Calculated properties

When lonsdaleite germanium ((0001) plane strained biaxially by -1%) is calculated with DFT (PBE), the strain perpendicular to the (0001) plane is 0.273 %. We ran DFT (r2SCAN) on V$_2$InC in P6$_3$/mmc ((0001) plane strained biaxially by +3%) and found that its strain perpendicular to the (0001) plane is -2.600 %. We ran r2SCAN+rVV10 on Sn$_3$PtSe$_8$ in P$\bar{3}$m1 ((0001) plane strained biaxially by +0.8%) and found that its strain perpendicular to the (0001) plane is -0.991 %. We ran PBE+D3(BJ) on Hf$_3$SnS$_8$ in P$\bar{3}$m1 ((0001) plane strained biaxially by +2%) and found that its strain perpendicular to the (0001) plane is -0.980 %.